Simulation summary

Q: What does r2SCAN meta-GGA give for AlInLa6 [P4/mmm, #123]?
A: The ΔH_f is -0.30 eV per atom.

Q: What does r2SCAN meta-GGA give for Au6Mg5Ti [Immm, #71]?
A: The ΔH_f is -0.57 eV per atom.

Task: estimate the r2SCAN meta-GGA result for AlZn [Cm, #8].
Answer: ΔH_f 0.04 eV per atom

Task: estimate the r2SCAN meta-GGA result for Si23Sr [Pm-3n, #223].
Answer: ΔH_f 0.06 eV per atom

Task: estimate the r2SCAN meta-GGA result for C2MoNp [Pnma, #62].
Answer: ΔH_f -0.33 eV per atom

Task: estimate the r2SCAN meta-GGA result for Ge4Pd3Y2 [Cmce, #64].
Answer: ΔH_f -0.76 eV per atom

Task: estimate the r2SCAN meta-GGA result for BeCaN4Zr2 [Cmcm, #63].
Answer: ΔH_f -1.71 eV per atom

Q: What does r²SCAN+rVV10 give for Ba6RhIr [C2/m]?
A: The ΔH_f is -0.17 eV per atom.

Task: estimate the r²SCAN+rVV10 result for C26H18I2N2Pd [P-1].
Answer: ΔH_f 0.00 eV per atom

Task: estimate the r2SCAN meta-GGA result for CuLiMgS2 [Pccm, #49].
Answer: ΔH_f -1.10 eV per atom

Task: estimate the r²SCAN+rVV10 result for Rb3Te8ThTm3 [R-3m, #166].
Answer: ΔH_f -1.58 eV per atom

Q: What does r²SCAN+U give for F8NiPt2 [C2/m, #12]?
A: The ΔH_f is -1.57 eV per atom.

Q: What does r2SCAN meta-GGA give for B2InSc2 [Cmmm, #65]?
A: The ΔH_f is -0.67 eV per atom.

Task: estimate the r2SCAN meta-GGA result for CeIn2 [Imma, #74].
Answer: ΔH_f -0.58 eV per atom

Task: estimate the r2SCAN meta-GGA result for CsCl-type AuTm.
Answer: ΔH_f -0.98 eV per atom

Task: estimate the r²SCAN+rVV10 result for Ba2BrSn [C2/m, #12].
Answer: ΔH_f -1.41 eV per atom

Task: estimate the r2SCAN meta-GGA result for GaNb6Sn [Pm-3, #200].
Answer: ΔH_f -0.21 eV per atom

Q: What does r2SCAN meta-GGA give for AsGe5La8 [I-4, #82]?
A: The ΔH_f is -1.07 eV per atom.

Task: estimate the r²SCAN+rVV10 result for C5H16NO5P [P-1].
Answer: ΔH_f -0.65 eV per atom

Q: What does r²SCAN+U give for GeLi4O10SiV2 [P-4m2, #115]?
A: The ΔH_f is -2.52 eV per atom.

Task: estimate the r2SCAN meta-GGA result for C2HfS2Ti3 [P3m1, #156].
Answer: ΔH_f -1.43 eV per atom

Task: estimate the r2SCAN meta-GGA result for GaRhS3 [Pnma, #62].
Answer: ΔH_f -0.72 eV per atom

Q: What does r2SCAN meta-GGA give for Hf2RhGa3 [P63/mmc]?
A: The ΔH_f is -0.66 eV per atom.

Task: estimate the r2SCAN meta-GGA result for F6GaNa2Tl [R3, #146].
Answer: ΔH_f -2.76 eV per atom

Q: What does r2SCAN meta-GGA give for Co2MoRh [Amm2, #38]?
A: The ΔH_f is 0.00 eV per atom.

Task: estimate the r2SCAN meta-GGA result for CSi2Y6 [P2_1/c, #14].
Answer: ΔH_f -0.59 eV per atom

Task: estimate the r2SCAN meta-GGA result for Al2GaHf3PdRh2 [Amm2, #38].
Answer: ΔH_f -0.87 eV per atom

Q: What does r²SCAN+U give for Ba2NpRuO6 [Fm-3m]?
A: The ΔH_f is -2.80 eV per atom.

Q: What does r2SCAN meta-GGA give for V2RhPt3 [Pmm2]?
A: The ΔH_f is -0.55 eV per atom.

Task: estimate the r2SCAN meta-GGA result for Ge2SbTi8 [C2/m, #12].
Answer: ΔH_f -0.45 eV per atom

Q: What does r²SCAN+U give for YbCoGaO4 [R3m]?
A: The ΔH_f is -2.41 eV per atom.

Q: What does r²SCAN+rVV10 give for ClPt2Te4 [R-3m, #166]?
A: The ΔH_f is -0.51 eV per atom.